Simulation summary

Compound  Symmetry  Case  Theory  Remark  Result
niobium disulphide  -  atomically thin sheet  LDA (VWN)  -  DOS near E<sub>F</sub> (about ±0.2 eV) 0.847 states/eV per atom
W2TeO9  Cmmm  +1.5% shear strain between [100] and [001]  DFT-PBE  doubtful  conduction-band effective mass 0.26 m_0
rhombohedral ordered Ge<sub>1.5</sub>Si<sub>1.5</sub>N<sub>4</sub>  R3, no. 146  -1.2% (0001) biaxial strain  HSE06@PBE  -  calculated energy band gap 4.59 eV
Cu2SeTe  P-6m2  -0.8% uniaxial strain along [0001]  DFT-PBE  -  mean atomic volume 19.0 Å^3/atom
trigonal ScGe<sub>2</sub>SbTe<sub>5</sub>  P3m1, no. 156  -  DFT (LDA)  -  calculated energy band gap 0.42 eV
hexagonal Pt<sub>6</sub>TiSi<sub>2</sub> (platinum titanium silicide)  P-6, no. 174  -1% (0001) biaxial strain  DFT-PBE  -  mean atomic volume 15.3 Å^3/atom
trigonal Ge<sub>2</sub>Si  P3m1, no. 156  -  DFT-PBE  -  lattice parameter a 3.994 Å; c 9.785 Å; ρ<sub>calc</sub> 4.258 g/cm^3; average nearest-neighbor distance ⟨d<sub>NN</sub>⟩ 2.433 Å
Ga2TeSe  R3m  -  PBE+D3(BJ)  -  lowest optical-branch frequency at the BZ center (negative for an imaginary mode) 50.50 cm-1
hexagonal intermetallic AlWCo<sub>6</sub>  P-6m2, no. 187  -  DFT-PBE  doubtful  net magnetization 0.61 μB/atom
tetragonal ordered Cd<sub>0.8</sub>Mg<sub>0.2</sub>Se  I-4m2, no. 119  -  DFT-r2SCAN  -  ρ<sub>calc</sub> 5.090 g/cm^3; average nearest-neighbor distance ⟨d<sub>NN</sub>⟩ 2.632 Å; lattice parameter a 4.318 Å; c 30.40 Å; mean distance between the magnesium site and the 4 closest atoms 2.577 Å
monoclinic AlIn<sub>3</sub>N<sub>2</sub>As<sub>2</sub>  Pm, no. 6  -  DFT-PBEsol  -  DOS near E<sub>F</sub> (about ±0.2 eV) 0.123 states/eV per atom
triclinic Ta<sub>2</sub>W<sub>2</sub>Se<sub>7</sub>Te  P1, no. 1  +1.6% strain applied along the [001] axis  revTPSS  -  calculated energy band gap 0.00 eV